Calculated properties

| Formula | Theory | Remark | n-type SBH [eV] | p-type SBH [eV] |
|---|---|---|---|---|
| tantalum diboride (10-12) [P6/mmm]/gallium selenide (0001) [P63/mmc] stack | r2SCAN+rVV10 with HSE06 band edges | this method failed a lab check: a barrier's change between two metals on one substrate | 1.06 | 0.73 |